Computed values

Compound; System; Theory; Remark; Bader charge of the Hf atom [e]; Total Bader charge of the ligands [e]; Outward displacement of the Hf atom [Å]; Length of the Hf atom's shortest bond to the surface [Å]; Number of the Hf atom's remaining bonds to the surface
chlorinated monoclinic HfO2(-111), with 9.2 Cl per nm²; top Hf atom (originally bonded to 4 O and 3 Cl) carrying 4 OiPr (the surface has 4 Cl fewer), 1.31 nm² cell; r²SCAN+rVV10; "a state may be metastable; includes the strain of a crowded layer"; 2.67; -2.59; 2.71; 2.16; 1